Q: What does PBEsol+U+V (U and V by linear response) give for Li$_{5}$Fe$_{3}$O$_{8}$ [C2] (element: Fe)?
A: The maximum local magnetic moment (PBEsol+U+V) is 3.88 Bohr magnetons.

Task: estimate the GGA-PBE result for AlB$_{6}$ [Pm-3m].
Answer: E$_{form}$ 0.33 eV atom⁻¹

Q: What does r2SCAN meta-GGA give for MgB$_{2}$C$_{2}$ [Pnnm]?
A: The bulk elastic modulus is 147 GPa.

Task: estimate the r2SCAN meta-GGA result for KMg4Sb3 [R-3m].
Answer: E$_{form}$ -0.61 eV atom⁻¹

Q: What does r2SCAN meta-GGA give for V$_{3}$AsCl$_{3}$ [R-3m]?
A: The computed minimum direct energy gap is 0.99 eV.

Task: estimate the r2SCAN meta-GGA result for CuF4 [Cmce].
Answer: density ρ 4.00 g/cm3, decomposition energy (negative if stable) 163 meV atom⁻¹, cohesive energy (E$_{coh}$) 2.66 eV atom⁻¹ and DOS at E$_{F}$ 0.28 per eV per atom

Task: estimate the r2SCAN+U result for Na$_{2}$NiPdF$_{6}$ [P2$_{1}$/c].
Answer: density ρ 4.54 g/cm3 and decomposition energy (negative if stable) 22 meV atom⁻¹

Q: What does r2SCAN meta-GGA give for ZrRuGe [P4/nmm]?
A: The volume is 17.7 Å³/atom.

Task: estimate the r2SCAN meta-GGA result for Lu$_{7}$Ir$_{2}$Te$_{2}$ [Imm2].
Answer: volume 25.0 Å³/atom

Task: estimate the r2SCAN+U result for WF$_{3}$ (tungsten(III) fluoride) [Pm-3m].
Answer: E$_{form}$ -2.46 eV atom⁻¹

Task: estimate the r2SCAN+U result for Fe$_{3}$Br$_{5}$F$_{2}$ [P2/m].
Answer: computed electronic band gap 1.35 eV

In experiments on TiCl2 (P-3m1), the density is 3.13 g/cm³ (298 K).
Task: estimate the r2SCAN+U+rVV10 result for TiCl2 [P42/mnm].
Answer: density ρ 2.88 g/cm3

Task: estimate the r2SCAN meta-GGA result for CsRbO [R-3m].
Answer: computed minimum direct energy gap 1.87 eV

Task: estimate the r2SCAN meta-GGA result for CuSbF$_{6}$ (cuprous hexafluoroantimonate) [R-3].
Answer: density ρ 4.17 g/cm3, decomposition energy (negative if stable) 58 meV atom⁻¹, cohesive energy (E$_{coh}$) 3.64 eV atom⁻¹ and DOS at E$_{F}$ 0.17 per eV per atom

Q: What does r2SCAN meta-GGA give for Rb$_{2}$NaFe$_{2}$S$_{4}$ [C2/m]?
A: The E$_{form}$ is -1.08 eV atom⁻¹.

Task: estimate the HSE06 hybrid DFT result for Li$_{4}$ZrTiN$_{4}$ [P2].
Answer: volume 9.4 Å³/atom